Calculated properties

| Formula | Symmetry | System | Method | Hole mass (harmonic mean over directions) [m_e] | Energy relative to the unstrained cell [meV/atom] | Uniaxial stress, positive in tension [GPa] |
|---|---|---|---|---|---|---|
| TlCsCl3 | Fm-3m | uniaxial strain ∥ [111]: -1% | r²SCAN | 0.613 | 0.111 | -0.103 |